DFT results

A (11-20)-oriented surface of trigonal SrRuOsO6 in P312 (10.5 Å slab) was studied in r2SCAN meta-GGA (remark: doubtful), where its electron work function equals 4.81 eV.
Within PBEsol+SOC, a (110)-oriented surface of orthorhombic Co4Ni3 in Immm (4.0 Å slab) is found to have a net spin moment of 1.29 μB per atom.
Within HSE06 hybrid DFT, a (110)-oriented surface of tetragonal Pb4SnS5 in I4/m (6.6 Å slab) is found to have a mean nearest-neighbour (NN) spacing of 2.716 Å, a film thickness measured between the outermost atomic centers of 4.921 Å and a minimum interatomic distance of 2.694 Å.
Sn substituting for Si in beta-MoSi2 in P6222 (1 in 18) was studied in mBJ, where its computed energy of the lowest unoccupied state relative to the highest occupied state equals 0.029 eV.
tetragonal MgPd2In in P4/mmm was studied in DFT (PBEsol) (remark: doubtful: the cell and its end members may not have kept one structure), where its ΔE_mix vs. Pm-3m Pd3In and Pm-3m Mg3In equals -330.9 meV per atom.
Neutral v_Sc (next to 2 C, 1 P and 3 Se) in triclinic Sc6C2PSe3 in P-1 (36-atom supercell, elemental reference states) was studied in DFT (PBEsol), where its formation energy E_f equals 5.03 eV.
Within OFR2, neutral Au_Mg in rhombohedral SrMg2YAu4 in R-3m (supercell of 32 atoms) is found to have a density of states within about 0.4 eV of the Fermi energy of 0.482 states/eV per atom.
A (100)-oriented surface of orthorhombic TaNbNi in Fddd (7.5 Å slab) was studied in SG4, where its electron work function equals 4.26 eV.